Calculated properties

## gas-phase dissociative electron attachment e⁻ + GaCl3(NCMe) → GaCl2(NCMe) + Cl⁻, NCMe: acetonitrile
ωB97M-V//ωB97X-D3(BJ) results
remark: not checked against measurements
thermodynamic threshold (T = 0 K): 0.84 eV

## dissociative (e,2e) reaction of gas-phase ZrOF<sub>2</sub> leading to neutral ZrOF and the F⁺ ion
PBE0-D3(BJ)//ωB97X-D3(BJ) results
remark: not checked against measurements
thermodynamic threshold (T = 0 K): 23.78 eV

## the gas-phase dissociative ionization e⁻ + Mo(MeCp)(CO)2 → Mo(CO)2 + MeCp⁺ + 2 e⁻
B2GP-PLYP-D3(BJ)//ωB97X-D3(BJ) results
remark: not checked against measurements; a ground state's spin is unsure
thermodynamic threshold (T = 0 K): 12.49 eV

## electron-induced heterolytic cleavage HfOCl<sub>2</sub> → HfOCl⁺ + Cl⁻ in the gas phase
r2SCAN-D4//ωB97X-D3(BJ) results
remark: not checked against measurements
thermodynamic threshold (T = 0 K): 9.10 eV